Calculated properties

ordered Sn1.5Si0.5O6P (No. 1)
functional: an optimally tuned hybrid (PBE-based)
tuned short-range exact-exchange mixing parameter: 32.8 %
WF spread Ω for the orbital used to tune the hybrid: 0.87 Å²

β-HfB2O5
functional: DFT (PBEsol)
formation energy: -2.90 eV atom⁻¹

Cu8 Y1 (No. 71)
functional: DFT (r2SCAN)
formation energy: -0.12 eV atom⁻¹

Ge1 Ti1 Zr1 (No. 129), non-spin-polarized
functional: DFT (r2SCAN)
bulk modulus B0: 134 GPa

As1 Ge1 Hf2 Ir1 Lu1 (No. 59)
functional: DFT (r2SCAN)
modulus of rigidity: 65 GPa
elastic modulus (E): 167 GPa

I12 Na1 Rh1 Sc6 (No. 148)
functional: r2SCAN+rVV10
density ρ: 4.82 g cm⁻³
E_hull (compound itself excluded from the hull): 17 meV per atom
crystal binding energy relative to isolated atoms: 3.80 eV atom⁻¹

YBeSiO4(OH) (P21/c)
functional: hybrid DFT (HSE06)
calculated energy gap: 6.76 eV

Al1 F5 Mg1 (No. 15), (1 0 0) surface plane
functional: DFT (r2SCAN)
surface energy γ: 0.62 J/m^2

Bi1 Se4 Y4 (No. 87)
functional: DFT (r2SCAN)
total magnetic moment per atom: 0.00 Bohr magnetons per atom

Ca1 Co4 Cu3 O12 (No. 204), neutral vacancy on the O sublattice (VO), under oxygen-rich conditions
functional: DFT (r2SCAN)
E_f: 2.09 eV

α-BaZr(PO4)2 (C2/m)
functional: DFT (r2SCAN)
modulus of rigidity: 36 GPa
elastic modulus (E): 91 GPa

Ni1 Pd1 Y3 (No. 58)
functional: DFT (r2SCAN)
atomic volume: 23.7 Å³ per atom

O8 Pb2 Ti3 (No. 166)
functional: DFT (r2SCAN)
modulus of rigidity: 37 GPa
elastic modulus (E): 89 GPa

Li1 O32 Sr15 (No. 8), (0 0 1) surface plane
functional: DFT (r2SCAN)
remark: perhaps lowered by a distortion
surface energy γ: 0.34 J/m^2

Ba2 Ga1 O3 Sc1 Sn1 (No. 129)
functional: DFT (r2SCAN)
total magnetic moment per atom: 0.00 Bohr magnetons per atom

Be9 N8 Sc2 (No. 194), neutral vacancy on the N sublattice (VN), under nitrogen-rich conditions
functional: DFT (r2SCAN)
E_f: 4.14 eV

Pt9Au5GeB2 (P31m), (0001) surface, slab: large
functional: RPBE
remark: relaxed again to a volume 9% larger than its try's
E_ads(C) from RPBE: 3.68 eV
E_ads of CH3 (RPBE): 1.01 eV
difference in adsorption energy (C minus CH3) calculated with the RPBE functional: 2.67 eV

ordered Ge0.5Si1.5HCl (No. 6)
functional: hybrid DFT (HSE06)
calculated smallest valence-to-conduction band separation at the same k-point: 2.51 eV
bandgap calculated with spin–orbit coupling (SOC): 2.41 eV

K4 N20 Ta5 W10 (No. 38)
functional: r2SCAN+rVV10
density ρ: 11.70 g cm⁻³
E_hull (compound itself excluded from the hull): -2 meV per atom
crystal binding energy relative to isolated atoms: 6.62 eV atom⁻¹
DOS(EF): 0.10 per eV per atom

Al2 Fe5 Ga1 (No. 139)
functional: DFT (r2SCAN)
density ρ: 6.67 g cm⁻³
crystal binding energy relative to isolated atoms: 4.28 eV atom⁻¹
DOS(EF): 0.70 per eV per atom

K1 Nb1 Se2 (No. 194)
functional: G0W0@r2SCAN (with r2SCAN's spin-orbit coupling added)
calculated direct QP gap (G₀W₀+SOC): 1.39 eV
smallest vertical gap minus band gap by single-shot GW including spin-orbit effects: 0.23 eV

BiSb3Te6 (R3m)
functional: r2SCAN+D4
density ρ: 6.60 g cm⁻³
E_hull (compound itself excluded from the hull): -2 meV per atom

Bi1 Cl3 O3 Y2 (No. 11)
functional: PBE0
calculated smallest valence-to-conduction band separation at the same k-point: 6.32 eV
density ρ: 4.91 g cm⁻³

Sc4 Si3 Te1 (No. 63)
functional: r2SCAN+rVV10
formation energy: -1.00 eV atom⁻¹

Br16 H2 Mg9 O2 S24 W12 (No. 143), P-on-S substitution (PS)
functional: the study of a defect (r2SCAN+rVV10, against HSE06's band edges)
defect formation energy for a midgap Fermi level, minimized over the allowed atomic chemical potentials: 2.75 eV
acceptor-related emission peak energy: 1.64 eV

Cd2 O5 Te1 (No. 15)
functional: DFT (r2SCAN)
density ρ: 6.97 g cm⁻³
crystal binding energy relative to isolated atoms: 3.58 eV atom⁻¹

Al1 Cs1 Te2 (No. 15), (1 1 0) surface plane
functional: DFT (r2SCAN)
surface energy γ: 0.10 J/m^2

hexagonal diamond Si
functional: a search for surface states (r2SCAN)
remark: may differ on a face or cut of like energy
calculated portion of the bandgap spanned by surface states: 0.60 eV

GaAl5O9 (C2/m)
functional: DFT (r2SCAN)
modulus of rigidity: 107 GPa
elastic modulus (E): 272 GPa

orthorhombic BeSiN2
functional: a fit to the RPA's screening (on r2SCAN's bands)
inverse screening radius: 1.49 Å⁻¹

Ca1 O3 Po1 (No. 148)
functional: hybrid DFT (HSE06)
calculated smallest valence-to-conduction band separation at the same k-point: 3.85 eV

La2Th3Ge5 (R-3m)
functional: DFT (r2SCAN)
bulk modulus B0: 75 GPa